LAK on r2SCAN geometries gives an O atom (bonded to 3 In and 1 Ga; 3.26 Å from the defect) at an O vacancy (charge 0; the missing O was bonded to 4 In; nearest metals In at 1.8 Å, In at 2.0 Å, In at 2.4 Å, In at 2.6 Å and In at 3.3 Å) in a-InGaO (In:Ga = 3:1) (remark: such values missed their lab check; a learned potential made the glass; it may ionize in a larger cell) a quadrupole coupling C_Q of ¹⁷O of 1.26 MHz.
DD-PBE0 on HSE06 geometries predicts that Au on Si's site next to Ge on Si's site in diamond cubic Si in Fd-3m (charge +1, spin 1, about Cs symmetry) (remark: the ground state is unsure) has a net spin on all the Au atoms of 0.32 electrons, a net spin on all the Ge atoms of 0.04 electrons and a net spin on all the Si atoms of 1.64 electrons.
DD-PBE0 on HSE06 geometries gives substitutional vanadium on the aluminum site in AlN (charge +1, spin 1/2, about Cs symmetry, nucleus: Al with 4 N at 1.87 to 1.93 Å, 3.07 Å from the atom with the most spin, mean of 2 alike) (remark: sensitive to the k-mesh) a quadrupole coupling eQVzz/h of ²⁷Al of 5.96 MHz and a net spin on the atom (in its Voronoi cell) of 0.004 electrons.
r2SCAN on r2SCAN+rVV10 geometries predicts that the reaction Al-O + HF → Al-F + H-O of one molecule with one Al-O bond in amorphous LaAlO3 network (one site selected for a low-lying product, d(Al–O) = 1.76 Å, attacked Al with 4 O neighbors, leaving O with 2 Al and 1 La, ∠ at O = 95° and 121° from this bond) (remark: the same calculation in r2SCAN+rVV10 missed its lab check on reaction energies; a learned potential made the glass; other bonds change too; the search is unsure in glasses with a metal; the molecule falls apart with no barrier; the attacked bond doesn't fully break) has a reaction energy (from the free gas and the empty glass, negative if favourable) of -1.99 eV.
harmonic transition-state theory on RPBE//rev-vdW-DF2 predicts that the reaction Si3H8* → SiH3SiH2* + SiH3* on Si-terminated Mo3Si(110) whose surface already holds 3.0 CO per nm² (slab area 1.35 × 10⁻¹⁴ cm² per cell) has a log10 of the reaction probability per collision from the gas (300 °C, if the layer doesn't block it) of -2.6.
HSE06 hybrid DFT predicts that N on O's site next to interstitial Ga in β-Ga2O3 in C2/m (in its lowest form at each charge) (remark: a charge isn't stable at this strain; not checked against measurements) has a change in formation energy at a hydrostatic volume change of +1.5% (charge 0) of -368 meV, a change in formation energy at +2% biaxial strain in the (001) plane (charge 0) of -579 meV and a change in formation energy at +1% strain under uniaxial stress along [100] (charge 0) of -66 meV.
harmonic transition-state theory on optB88-vdW//rev-vdW-DF2 predicts that the reaction Rh(EtCp)(cod)* → Rh(cod)* + (EtCp)* on Rh(211) precovered with 1.1 (EtCp) per nm² (1.78 nm² cell, cod: 1,5-cyclooctadiene) (remark: the same calculation in rev-vdW-DF2 missed its lab check on clean surfaces' barriers; may be too fast, as any rise to the separated fragments isn't counted) has a log10 of the reaction probability per collision from the gas (300 °C, if the layer doesn't block it) of 0.0.
PBEsol on rescaled r2SCAN geometries gives interstitial hydrogen paired with off-centre substitutional oxygen on the nickel site in cubic AlNi in Pm-3m, #221 (CsCl prototype, 108 atoms in the defect-free supercell) (remark: not checked against measurements; the lone H has another site of nearly the same energy; may include binding to the vacancy beside O) a binding energy (of the most stable configuration found, positive if they attract) of 0.358 eV.
r2SCAN meta-GGA predicts that a Ga atom (bonded to 4 O; 3.74 Å from the defect) at an O vacancy holding one H (charge +1; as H on metal; the missing O was bonded to 3 Ga; nearest metals Ga at 1.8 Å, Ga at 2.1 Å, Ga at 2.9 Å, Ga at 3.1 Å and Ga at 3.7 Å) in a-GaZnO (Ga:Zn = 5:1) (remark: such values missed their lab check; a learned potential made the glass; includes a lasting rearrangement of the glass) has a quadrupole coupling C_Q of ⁷¹Ga of 8.0 MHz and a field-gradient asymmetry η of 0.84.
r2SCAN+rVV10 predicts that Ca-Si co-doped wurtzite GaN with 8.33% Ca and 8.33% Si on the cation sites ((0001) film, 0% biaxial strain, one Ga40Ca4Si4N48 SQS) (remark: not checked against measurements) has a lattice constant a of 3.201 Å and a lattice constant c of 5.211 Å.
RPBE on r2SCAN+rVV10 geometries gives the TiN/o-HfO2/TiN stack in short circuit ((001)-oriented Pca2_1 film, Ti-terminated (111) electrodes) (8 cation planes thick, rock-salt TiN strained to fit the film, abrupt single-domain model, polarization counted from cubic fluorite, with 1/2 O removed and 1/2 F added for each outermost cation at its top interface, polarized toward the top interface) (remark: not checked against measurements) a shift of the top interface's electron barrier from the stoichiometric interface's of -0.28 eV.
r2SCAN+rVV10 on rescaled rev-vdW-DF2 geometries predicts that a layer of atomic O on the Si/Ti-terminated C54-TiSi2(131) surface (axes a < b < c, 9.5 O atoms/nm²) (remark: the same calculation in rev-vdW-DF2 missed its lab check on pure metals) has a mean adsorption energy per O atom (O taken from gaseous H2O minus H2, negative if exothermic) of -1.66 eV.
ωB97X-D3(BJ) predicts that gaseous Hf(GeH3)(NMe2)3⁻ (doublet, anion of: tris(dimethylamido)(germyl)hafnium) (remark: the ion is at best metastable) has a lowest Hirshfeld spin population on one dimethylamido ligand of 0.05 and a highest Hirshfeld spin population on one dimethylamido ligand of 0.10.
RPBE gives cubic AlP in F-43m, #216 (under uniaxial tension along [110], all other stress components relaxed) (remark: not checked against measurements) an engineering tensile strain at the peak stress of 25 %.
optB86b-vdW gives 5-layer WS2 with AbA BaB AcA BaB AbA stacking (site order: bottom to top, uppercase = anion) (remark: not checked against measurements; this method probably binds layers somewhat too strongly) an interlayer binding energy (per interface) of 25.25 meV/Å².
RPBE//rev-vdW-DF2 predicts that the reaction MoHCp(CO)3* → MoHCp(CO)2* + CO* on Mo(110) precovered with 9.1 NH per nm² (slab area 1.75 × 10⁻¹⁴ cm² per cell) (remark: the layer has a lower arrangement that the search missed) has an energy of the transition state relative to the gas-phase reactant of -0.94 eV and an energy of the transition state less that on the clean surface, both relative to the gas of 1.94 eV.
transition-state theory with Eckart tunneling on r2SCAN-D4//ωB97X-D3(BJ) predicts that the gas-phase abstraction Ru(EtCp)(dmpd) + F → Ru(CH3C(CH2)CHC(CH2)CH2)(EtCp) + HF (dmpd: 2,4-dimethylpentadienyl) (remark: not checked against measurements; in ωB97M-V at 300 °C it's limited by collisions, so only an upper bound; overstated, as the saddle lies below the reactants) has a log10 of the rate constant in cm³ molecule⁻¹ s⁻¹ (100 °C, high-pressure limit) of -9.3, a log10 of the rate constant in cm³ molecule⁻¹ s⁻¹ (200 °C, high-pressure limit) of -9.2, a log10 of the rate constant in cm³ molecule⁻¹ s⁻¹ (300 °C, high-pressure limit) of -9.2 and a log10 of the rate constant in cm³ molecule⁻¹ s⁻¹ (400 °C, high-pressure limit) of -9.2.
r2SCAN+rVV10 gives the reaction WF5* → WF4* + F* (further dissociation; following WF6 → WF5* + F*; the grafted W is bonded to one N of the surface) on bare TiN(100) (1.16 nm² cell) (remark: its electronic state is in doubt) a zero-point correction to the activation barrier of -0.02 eV and a zero-point correction to the reaction energy of -0.01 eV.
DFT (PBEsol) predicts that the band of the Mo-O stretch of O bonded to Mo (one mode per cell) at the reacting site after the step MoO2Cl2 → MoO2Cl* + Cl* on anatase TiO2(101), bare (computational cell 1.2 nm² in area) (remark: not checked against measurements; the product may have lower forms; rough, from few k-points) has an infrared intensity (per cell, summed over both in-plane directions) of 63 km/mol.
r2SCAN meta-GGA predicts that an O atom (bonded to 1 Ga and 3 Zn; 3.06 Å from the defect) at an O vacancy (charge +2; the missing O was bonded to 1 Ga and 2 Zn; nearest metals Zn at 1.7 Å, Ga at 2.6 Å, Zn at 3.1 Å, Zn at 3.2 Å and Ga at 3.3 Å) in a-GaZnO (Ga:Zn = 1:2) (remark: such values missed their lab check; a learned potential made the glass; the sign means little, as η is near 1) has a quadrupole coupling C_Q of ¹⁷O of -2.33 MHz and a field-gradient asymmetry η of 0.90.
HISS gives the C_O-La_Hf complex in monoclinic HfO2 in P2_1/c, #14 (on O bonded to 3 Hf at 2.08 Å on average, magnetization 0 μB per cell at charge +3 and 1 μB per cell at charge +2) (remark: it has rearranged away from the named sites; such values missed their lab check) a vertical emission energy if radiative (electron capture at charge +3) of 1.56 eV and a vertical photoionization energy (electron release from charge +2) of 4.65 eV.
r2SCAN+rVV10 predicts that perovskite BaZrO3 with 2 Sn for Zr in 8 formula units (one quasi-random cell, stress-free) (remark: not checked against measurements) has an energy relative to 0.75 perovskite BaZrO3 + 0.25 perovskite BaSnO3 of -41.8 meV per formula unit.
r2SCAN+rVV10 predicts that a free-standing (001) film of 6 cation layers cut from monoclinic (P21/c) Hf0.5Zr0.5O2 (Hf and Zr in alternate planes, 2×1 cell, bare, doped with 2 La for Hf and 1 O vacancy per 53 Å² cell, dopants in the middle layers) (remark: not checked against measurements; the k-mesh can miss a band edge) has an ionisation energy (face with the higher vacuum level before doping) of 7.59 eV, an ionisation energy (face with the lower vacuum level before doping) of 7.35 eV, an electron affinity (face with the higher vacuum level before doping) of 3.96 eV, an electron affinity (face with the lower vacuum level before doping) of 3.72 eV and a computed band gap (counting any surface states) of 3.6 eV.
rev-vdW-DF2//r2SCAN+rVV10 predicts that ZnEt2 adsorbed on bare monoclinic ZrO2(001) (0.93 intact molecules per nm²) (remark: not checked against measurements; the surface is metastable, as it has a lower form) has an adsorption energy (negative if bound) of -1.26 eV.
HSE06 on r2SCAN geometries predicts that MgZnO2 (Pmc2₁) with 6.25% Sb substitution for Mg (1.3×10²¹ cm⁻³) (long-range-ordered alloy, q = 0 dopant with periodic images, r2SCAN lattice of the undoped host, site point group m, no SOC) (remark: not checked against measurements; another form is close in energy, and other methods may prefer it; the mass is rough, as the band is strongly mixed) has a band velocity relative to the undoped band's (corrected for the array's band folding, at the Fermi surface) of 0.75.
HSE06 hybrid DFT gives intralayer B interstitial in free-standing monolayer 1T-HfS2 (remark: such sites, shapes and spins missed their lab check) a net spin moment (charge 0) of 1 μB, a distance from the B atom to its nearest neighbour, S (charge 0) of 1.90 Å, a Bader charge of the B atom (charge 0) of 0.61 e, a net spin moment (charge -1) of 0.0 μB, a distance from the B atom to its nearest neighbour, S (charge -1) of 1.84 Å and a Bader charge of the B atom (charge -1) of 0.32 e.
PBEsol on HSE06 geometries predicts that Al on Si's site next to interstitial Na in α-quartz SiO2 in P3221 (charge -1, spin 1/2, about C1 symmetry, nucleus: Al with 4 O at 1.71 to 1.78 Å, part of the defect, 3.24 Å from the atom with the most spin) (remark: this charge is never the stable one; the isotropic part lacks core polarization) has an isotropic ²⁷Al hyperfine coupling a of 3.15 MHz and an axial ²⁷Al hyperfine coupling b (A∥ = a + 2b) of -0.26 MHz.
r2SCAN + Kubo-Greenwood on PBEsol geometries gives Ni48Al12N40 with an amorphous structure (melt-quenched, collinear FM starting moments, without lattice vibrations) (remark: the same calculation in PBEsol missed its lab check on glasses; the true value may be far higher, owing to localization; some light atoms bonded to each other; partly a metal with trapped N2 molecules; its elements have begun to separate, so it may depend on the cell's size; not fully relaxed; this functional tends to overestimate metals' moments; a learned potential made the glass) a residual resistivity of one spin channel alone (spin parallel to the starting moments) of 760 μΩ cm and a residual resistivity of one spin channel alone (spin antiparallel to the starting moments) of 680 μΩ cm.
B3LYP-D4/C-PCM predicts that transition state 4 for hydrolytic Si-O bond scission in Si(OH)2F-OSi(OH)3, a cluster model of SiO2, in water (2 further explicit waters, in pure water, associative path; at this point: Si-O breaks) has a Si-O distance (bond to the leaving group) of 2.209 Å and a magnitude of the imaginary frequency of 124 cm-1.
HSE06 (relaxed in HSE06) gives self-trapped holes (a peroxide at charge +2) in amorphous Ga-Zn oxide (Ga:Zn = 1:1) (mean over sites at the top of the valence band) (remark: a learned potential made the glass; not checked against measurements, and a related check on crystals missed) an effective correlation energy U of -0.64 eV.
r2SCAN+rVV10 gives hexagonal BN in P6_3/mmc, #194 (hexagonal layered structure stretched along [10-10], all other stress components relaxed) a volume change (at 1% tensile strain) of 0.8 %, a volume change (at 2.5% tensile strain) of 1.9 %, a volume change (at 5% tensile strain) of 3.9 %, a volume change (at 7.5% tensile strain) of 5.7 %, a volume change (at 10% tensile strain) of 7.8 % and a volume change (at 12.5% tensile strain) of 9.1 %.
LAK on r2SCAN geometries gives an O atom (bonded to 3 In and 1 Zn; 2.87 Å from the defect) at an O vacancy (charge +2; the missing O was bonded to 3 In and 1 Zn; nearest metals In at 2.5 Å, In at 2.6 Å, Zn at 2.7 Å, In at 2.9 Å and In at 3.4 Å) in a-InGaZnO (In:Ga:Zn = 3:1:1) (remark: such values missed their lab check; a learned potential made the glass) a quadrupole coupling C_Q of ¹⁷O of 1.39 MHz.